crystal  symmetry  case  functional  refractive index n at 2000 nm from the HSE06 band structure  double refraction at 2000 nm calculated from HSE06 hybrid-functional bands
GeSe  Cmc21  wavelength: 2000  HSE06  4.59  0.882
ordered Sn₀.₅Ge₀.₅Te  No. 8  wavelength: 2000  HSE06  5.91  0.336